First-principles data

[BEEF-vdW] BiAlCa2O6 in P2_1/c, Sn_Bi, on 1 of 4 sublattice sites: total spin moment ms of the cell = 0.987 μ_B, highest spin moment of any atom = 0.114 μ_B
[optB88-vdW] InGa2Al4N7 in R3m, neutral N vacancy (site 4 of 7), 42-atom cell: total spin moment ms of the cell = 1 μ_B, highest spin moment of any atom = 0.104 μ_B
[DFT-r2SCAN] In3Sc2YN6 in P4mm, V_Sc^{×} (site 1 of 2), 48-atom supercell (remark: doubtful: the moment doesn't fit the electron count, so bands are partly filled on this k-mesh): total spin moment ms of the cell = 2.556 μ_B, highest spin moment of any atom = 0.526 μ_B
[DFT-HSE06] ScK2CsP2O8 in P-3m1, Ca_K, on 1 of 4 sublattice sites (remark: doubtful): total spin moment ms of the cell = 1 μ_B